Computed values

DFT-PBEsol predicts that H diffusion along the coincidence interface of Ru(0001) with Ti(0001) (surface cell ratio 16:13, misorientation 13.9°, Ti strain ε1 = 2.2%, ε2 = 2.2%) (remark: the same calculation in r2SCAN missed its lab check; an idealized interface; the defect probably lies lower away from the interface) has an energy of the H interstitial relative to the lowest-energy H configuration there of 0.00 eV.